Calculated properties

gas-phase ligand exchange Rh(hfac)(CO)2 + AlH3 → RhH(CO)2 + AlH2(hfac), hfac: hexafluoroacetylacetonate by r2SCAN-D4//ωB97X-D3(BJ) (remark: not checked against measurements) -> enthalpy change of the reaction at 298 K -76.3 kJ mol⁻¹
AlH(N(CH<sub>3</sub>)<sub>3</sub>)(ads) → AlH(ads) + N(CH<sub>3</sub>)<sub>3</sub>(ads) on Al<sub>3</sub>Sc(111) (Al/Sc-terminated) by RPBE//rev-vdW-DF2 (remark: this method puts whole depositions too far uphill) -> surface reaction energy ΔE, each adsorbate in its own cell 0.07 eV
β-Si3N4 [P63/m], Y on Si's site, charge +1, spin 1, about Cs symmetry, nucleus: Si with 4 N at 1.70 to 1.78 Å, 1.78 Å from the atom with the most spin by DD-PBE0 on HSE06 geometries (remark: the isotropic part lacks core polarization) -> isotropic part of the ²⁹Si hyperfine tensor 21.2 MHz, silicon-29 dipolar hyperfine coupling constant (A∥ − A<sub>iso</sub>)/2 -0.77 MHz
carbon [Fd-3m, no. 227], carbon–carbon complex (C<sub>i</sub>–C<sub>i</sub>), charge 0, atom: C with 4 C at 1.56 to 1.62 Å, 2.4 Å from the defect by PBEsol ΔSCF on r2SCAN geometries (remark: such values missed their lab check) -> C 1s core-level shift (CLS) referenced to the ideal bulk crystal 0.21 eV
F–Tl pair (neutral atoms, isolated), lowest electronic state found, relative to the separated-atom limit by scalar-relativistic PBE0 (remark: not checked against measurements; lacks spin-orbit coupling, which matters here) -> pair interaction energy at an interatomic distance of 1.5 Å 2.764 eV, pair interaction energy at an interatomic distance of 1.6 Å -0.719 eV, pair interaction energy at an interatomic distance of 1.8 Å -4.044 eV
adsorbed SiH layer on the Si-terminated (210) surface of HfSi (lattice constants b < c < a), slab cell with a surface area of 1.07 nm² by optB88-vdW//rev-vdW-DF2 (remark: not checked against measurements) -> E<sub>f</sub> per adsorbate at 0.9 nm⁻² (average, referenced to SiH<sub>4</sub>(g) and H<sub>2</sub>(g)) -0.14 eV, E<sub>f</sub> per adsorbate at 3.7 nm⁻² (average, referenced to SiH<sub>4</sub>(g) and H<sub>2</sub>(g)) -0.35 eV, E<sub>f</sub> per adsorbate at 7.5 nm⁻² (average, referenced to SiH<sub>4</sub>(g) and H<sub>2</sub>(g)) -0.34 eV, E<sub>f</sub> per adsorbate at 9.4 nm⁻² (average, referenced to SiH<sub>4</sub>(g) and H<sub>2</sub>(g)) -0.32 eV, E<sub>f</sub> per adsorbate at 11.2 nm⁻² (average, referenced to SiH<sub>4</sub>(g) and H<sub>2</sub>(g)) -0.26 eV, E<sub>f</sub> per adsorbate at 13.1 nm⁻² (average, referenced to SiH<sub>4</sub>(g) and H<sub>2</sub>(g)) -0.18 eV
NbCl<sub>5</sub> + Si<sub>2</sub>H<sub>6</sub> → NbHCl<sub>4</sub> + SiH<sub>3</sub>SiH<sub>2</sub>Cl (gas-phase ligand exchange) by PW6B95-D3(BJ)//ωB97X-D3(BJ) (remark: not checked against measurements) -> enthalpy change of the reaction at 298 K 19.9 kJ mol⁻¹
the gas-phase reaction Al(tfac)3 → Al(tfac)2 + tfac, tfac: trifluoroacetylacetonato by a collision-limit estimate on ωB97M(2)//PBE0-D3(BJ) (remark: not checked against measurements; the program warned about an electronic state) -> upper limit of log10 k∞ (k∞ in s⁻¹) at 200 °C -29.9, upper limit of log10 k∞ (k∞ in s⁻¹) at 300 °C -20.9, upper limit of log10 k∞ (k∞ in s⁻¹) at 400 °C -14.5
ruthenium metal [P6<sub>3</sub>/mmc, no. 194], unsupported Ø 0.49 nm nanowire with [0001] axial orientation, made, temperature 300 K, axial current flow, 6 atoms in the 1D unit cell by r²SCAN (remark: not checked against measurements; magnetic here, unlike the bulk, perhaps spuriously) -> ballistic conductance G<sub>b</sub> 3.89 G₀, G<sub>ballistic</sub>/A 1.58 ×10¹⁵ S/m², ratio of ballistic conductance per cross-sectional area to that of the bulk 0.942, conductivity relative to bulk at the same constant relaxation time 0.718, majority-spin ballistic conductance fraction G<sub>maj</sub>/(G<sub>maj</sub> + G<sub>min</sub>) 38 %
SiH<sub>2</sub>CH<sub>3</sub>* dissociation to CH<sub>3</sub>* + SiH<sub>2</sub>* on NiSi<sub>2</sub>(111)-Si by optB88-vdW//rev-vdW-DF2 (remark: the same calculation in rev-vdW-DF2 missed its lab check) -> forward barrier E<sub>a</sub>,fwd, referenced to the adsorbed reactant 1.42 eV
amorphous SiO2 with 4.1 OH per nm², reaction O-H* + Ru(EtCp)(dmpd) → O-Ru(EtCp)* + Hdmpd (Ru(EtCp)(dmpd) = (2,4-dimethylpentadienyl)(ethylcyclopentadienyl)ruthenium) at a full inhibitor layer of (dimethylamino)trimethylsilane (bound by SiMe3(NMe2) + H* → SiC3H9* + C2H7N; 2.8 per nm²), 1.45 nm² cell by r2SCAN+rVV10 (remark: not checked against measurements; one patch of a glass that a learned potential made; the slab has a lower form) -> reaction energy from the separated reactants to the adsorbed products 1.54 eV, ΔE<sub>rxn</sub> (separated reactants → separated products) 1.42 eV
CH<sub>3</sub>CHOH(a) → CH<sub>2</sub>CHOH(a) + H(a) on the Co(0001) facet by rev-vdW-DF2 -> d<sub>TS</sub>(C-H), breaking bond 1.46 Å, TS imaginary mode frequency with a frozen slab (absolute value) 839 cm⁻¹, net Bader charge of the adsorbate at the transition state -0.31 e, zero-point energy correction to the forward activation energy -0.15 eV
rhodium silicide (101) [Pnma, no. 62], outer planes as cut: Si/Si/Si/Rh2 at depths of 0.0/1.1/1.6/1.8 Å, axes: 5.6 × 3.1 × 6.4 Å by optB88-vdW//rev-vdW-DF2 (remark: not checked against measurements) -> E<sub>surf</sub> (at mid-range chemical potentials) 2.20 J m⁻²
In<sub>2</sub>O<sub>3</sub>(001) (bixbyite, Ia-3) with an amorphous Al<sub>2</sub>O<sub>3</sub> overlayer, In atom (bonded to 6 O at 2.17 to 2.20 Å; 6.2 Å into the bixbyite In2O3 from the interface) in a stack by HSE06 ΔSCF (remark: atoms' shifts narrowly missed their lab check; one small model of the interface) -> core-level In 3d binding-energy shift (relative to the mean line inside the bixbyite In2O3) -0.06 eV
gas-phase reaction PH2(tBu) + NH3 → PH2(NH2) + isobutane by ωB97M(2)//PBE0-D3(BJ) (remark: not checked against measurements; the barrier from the reactants' complex may be much higher) -> ΔH‡ (298 K), one step, relative to separated reactants 290.6 kJ mol⁻¹
gas-phase reaction GeCl3(NHMe) → GeCl3 + NHMe by PBE0-D3(BJ) -> Ge-N bond length to the leaving ligand in the reactant 1.794 Å, total Wiberg-Mayer bond order to the leaving ligand 0.91, inverse compliance constant of the breaking bond 351 N/m, Q<sub>Bader</sub>(L), L = leaving ligand, reactant geometry -0.44 e, bond snapping energy (electronic, unrelaxed fragments) 329 kJ mol⁻¹